DFT results

crystal; space group; case; functional; volume [Å³ per atom]
CoFePt2Ni4; Pmmm, No. 47; -1.6% (001) biaxial strain; EAM (force field); 11